First-principles data

When CsKLaBiSe4 (#10) is calculated with LAK (remark: doubtful), the electron effective mass is 0.41 m0.
When rocksalt yttrium(III) nitride is calculated with r2SCAN, the electron effective mass is 0.21 m0.
When HgAlGa3Sb4Te (#6) is calculated with r2SCAN, the electron effective mass is 0.03 m0.
We ran r²SCAN+rVV10 on Ra4Mg4Sb3PH4 (#156) and found that its electron effective mass is 0.40 m0.
We ran LDA on an atomically thin sheet of Te2As2S (#166) (2 layers) and found that its electron effective mass is 0.08 m0.
We ran r²SCAN+D3(BJ) on AlGa3Ge4Se4 (#6) and found that its electron effective mass is 0.13 m0.
When InGa3P2Sb2 (C2) is calculated with r2SCAN, the electron effective mass is 0.06 m0.
When LaH2I (#164) is calculated with rVV10, the electron effective mass is 1.04 m0.
When In2TeS (R3m) is calculated with LDA, the electron effective mass is 0.16 m0.
When MoO2Cl2 (dichlorodioxomolybdenum(VI)) (#9) is calculated with rVV10 (remark: doubtful), the electron effective mass is 1.41 m0.
When Rb4KH5 (R-3m) is calculated with PBEsol (remark: doubtful), the electron effective mass is 0.47 m0.
When Cs4Co2Se3SF2 (#8) is calculated with HSE06 (remark: doubtful), the electron effective mass is 0.95 m0.
When Mg2Zn3S4Te (#160) is calculated with r2SCAN, the electron effective mass is 0.21 m0.
When CsRbCa2As2 (P4mm) is calculated with AM05, the electron effective mass is 0.22 m0.
When ZrSnGeSiO8 (#6) is calculated with MS1, the electron effective mass is 0.42 m0.
When BaSr2CaSb2O (#107) is calculated with r2SCAN, the electron effective mass is 0.24 m0.